DFT results

RuSi₂O₆ (space group P4₂/mnm, tetragonal) was studied in r2SCAN, where its crystallographic density Dx equals 5.36 g/cm3, its formation energy ΔEcp relative to the most competing phases equals 166 meV atom⁻¹ and its cohesive energy per atom equals 5.88 eV/atom. Within r2SCAN, MoO (space group P-3m1) is found to have a formation enthalpy of -1.37 eV/atom. ZrGe₃ (space group Pmma, orthorhombic) was studied in r2SCAN, where its formation enthalpy equals -0.42 eV/atom. MgBe₃SiP₄ (space group P6₃mc, hexagonal) was studied in r2SCAN, where its magnetic moment equals 0.00 μB per atom. InC (space group P3̄m1, trigonal) was studied in r2SCAN+rVV10, where its magnetic moment equals 0.00 μB per atom. Within r2SCAN+rVV10, RuIrO₅ (space group P2₁/c, monoclinic) is found to have a crystallographic density Dx of 8.46 g/cm3, a formation energy ΔEcp relative to the most competing phases of 39 meV atom⁻¹, a cohesive energy per atom of 5.01 eV/atom and a DOS at the Fermi level of 0.33 per eV per atom. Within r2SCAN, MgCrC (space group Pbcm, orthorhombic) is found to have a magnetic moment of 0.00 μB per atom. Al₂Sn₃N₄ (space group Pm, monoclinic) was studied in r2SCAN+rVV10, where its crystallographic density Dx equals 5.67 g/cm3, its formation energy ΔEcp relative to the most competing phases equals 191 meV atom⁻¹, its cohesive energy per atom equals 4.68 eV/atom and its DOS at the Fermi level equals 0.06 per eV per atom. Ti₃NbP₅ (space group P3m1, trigonal) was studied in r2SCAN+rVV10, where its cell volume per atom equals 15.8 Å³/atom. Within r2SCAN, the (0001) facet of W₂Be₂C₃ (space group P6₃/mmc, hexagonal) is found to have a surface energy σ of 1.39 J m⁻². Within r2SCAN, MnCoSi3 (space group P-4c2) is found to have a magnetic moment of 0.00 μB per atom. Within r2SCAN, Mn₂RuP₃ (space group Pnma, orthorhombic) is found to have a formation enthalpy of -0.60 eV/atom. Ce₂Cl₅F₂ (space group Cmmm, orthorhombic) was studied in r2SCAN+U, where its formation enthalpy equals -2.90 eV/atom. Li₅AgHg₃Sb₄ (space group P4̄3m, cubic) was studied in r2SCAN+rVV10, where its crystallographic density Dx equals 7.13 g/cm3, its formation energy ΔEcp relative to the most competing phases equals 2 meV atom⁻¹, its cohesive energy per atom equals 2.27 eV/atom and its DOS at the Fermi level equals 0.04 per eV per atom. Within PBEsol, TiTaMn₄ (space group P6₃mc, hexagonal) is found to have a magnetic moment of 0.00 μB per atom. Within r2SCAN, MnCoNi₅Al₃ (space group R3m, rhombohedral) is found to have a formation enthalpy of -0.45 eV/atom.